compound & symmetry & functional & result \\
\hline
As$_{2}$Te$_{2}$Se & R-3m, #166 & HSE06 & theoretical lowest direct bandgap 0.92 eV \\
SrLa$_{2}$O$_{4}$ & Fd-3m, #227 & HSE06 & theoretical lowest direct bandgap 5.16 eV; volumetric mass density 5.23 g/cm^3; formation energy ΔE$_{cp}$ relative to the most competing phases 61 meV/atom \\